DFT results

| Crystal | System | Method | Remark | Stable charge state q for EF = EV (Si) [e] | q(EF = EC), Si [e] |
|---|---|---|---|---|---|
| an N dangling bond (backed by two Si) near the interface of Si3N4 on Si(001) | 0.1 Å into the Si from interface 2 | HISS | one site in one model; shallow levels aren't counted | 0.00 | -1 |
| (001) silicon with a SiO2 overlayer | Si dangling bond (backed by three Si, a centre of the Pb family) near the interface, located in Si, interface 1 at a distance of 1.0 Å | HISS | one site in one model; shallow levels aren't counted | 0.00 | -1 |